Simulation summary

We ran r²SCAN on the CaIr2GaSi (113) surface (P4/nmm, No. 129) and found that its surface energy γ is 1.6 J/m^2.
When the SbTe5 (102) surface (P2/m, No. 10) is calculated with r2SCAN+rVV10, the surface energy γ is 0.4 J/m^2.
We ran r2SCAN+rVV10 on the RhZn6 (111) surface (Cmmm, No. 65) and found that its surface energy γ is 1.3 J/m^2.
We ran r²SCAN on the Zr5Si2Sb2 (100) surface (Cmce, No. 64) and found that its surface energy γ is 0.8 J/m^2.
We ran r²SCAN on the samarium pyrosilicate (001) surface (P2_1/c, No. 14) and found that its surface energy γ is 0.9 J/m^2.
We ran r²SCAN on the (211) surface of ZnSnAsP (I212121) and found that its surface energy γ is 0.7 J/m^2.
When the HfIrZn (001) surface (Cmcm, No. 63) is calculated with r²SCAN, the surface energy γ is 1.9 J/m^2.
When the NdMg4Ga2 (041) surface (Cmmm, No. 65) is calculated with r²SCAN, the surface energy γ is 1.0 J/m^2.
When the HfZn2Ga (001) surface (P4/mmm, No. 123) is calculated with r2SCAN+rVV10, the surface energy γ is 1.9 J/m^2.
When the Sc2WO6 (110) surface (P4_2/mnm, No. 136) is calculated with r²SCAN, the surface energy γ is 0.9 J/m^2.
When the (103) surface of CuZn2AlS4 (I-4) is calculated with r²SCAN, the surface energy γ is 0.7 J/m^2.
When the TiTcB2 (201) surface (Pnma, No. 62) is calculated with r²SCAN, the surface energy γ is 2.9 J/m^2.
We ran r²SCAN on the Hf4IrAg (001) surface (P4/mmm, No. 123) and found that its surface energy γ is 1.5 J/m^2.
We ran r²SCAN on the Zr3ZnN (010) surface (Cmcm, No. 63) and found that its surface energy γ is 1.8 J/m^2.
We ran r²SCAN on the (110) surface of Sr2ScNbO6 (P21/c) and found that its surface energy γ is 1.3 J/m^2.
When the tetragonal strontium tin oxide (100) surface is calculated with r²SCAN, the surface energy γ is 1.4 J/m^2.